Calculated properties

According to PBEsol, Li2AlInSe4 (#82) has a softest optical mode frequency at q = 0 (negative if unstable) of 63.88 cm⁻¹, an average ε∞ of 5.607, a n_avg (long-wavelength limit, mean over directions) of 2.368 and an optical birefringence (extraordinary minus ordinary) of 0.072.
According to PBEsol, ZrRh3B (#221) has a softest optical mode frequency at q = 0 (negative if unstable) of 125.4 cm⁻¹.
According to LDA, BiSeO (#139) (remark: doubtful: it includes the strain energy of another functional's geometry) has a ΔEf of -0.91 eV atom⁻¹.
According to rev-vdW-DF2, Nb2Al (#140) has a volume per atom of 17.2 A^3/atom.
At the TM level, PdIn4Sb (#12) (remark: doubtful: it includes the strain energy of another functional's geometry) shows a ΔEf of -0.05 eV atom⁻¹.
According to optB88-vdW, InGa2Al2As5 (I-4m2) has an electron effective mass of 0.04 m_0.
According to PBEsol, BaMg6In2 (#123) has a density of states within about 0.2 eV of the Fermi energy of 0.439 states/eV per atom.
According to HSE06, In2Ga2AlAs5 (#119) (under biaxial strain of -1.6% in the (001) plane) (remark: without LO-TO splitting) has a top zone-centre optical mode of 380 cm⁻¹.
According to HSE06, KBiIn2I5Cl (#1) has a volume per atom of 46.4 A^3/atom.
At the HSE06 level, TiTaNb2N4 (#99) (cell parameters taken from HfTaNb2N4) shows a computed band gap Eg of 0.00 eV.
According to PBEsol, ordered FeAl1.5Ga0.5 (#5) (under biaxial strain of -1% in the (001) plane) has a total energy per atom referenced to zero strain of 2.636 meV/atom and an average of the two in-plane principal stresses (tension taken as positive) of -3.449 GPa.
According to HSE06, CaLuZn (I4mm) has a ΔEf of -0.14 eV atom⁻¹.
According to PET-OMat-S (machine-learned potential), Cs2KLaCl6 (#225) has a ΔEf of -2.35 eV atom⁻¹.
At the SevenNet-l3i5 (machine-learned potential) level, AgMnInS3 (P1) shows a volume per atom of 23.9 A^3/atom.
At the HSE06 level, Cd2Zn2Se3Te (#6) ([001], [010] shear strain component = +6.75%) (remark: without LO-TO splitting) shows a top zone-centre optical mode of 204 cm⁻¹.
At the LDA level, PbGe5 (#156) shows a bulk elastic modulus of 61 GPa.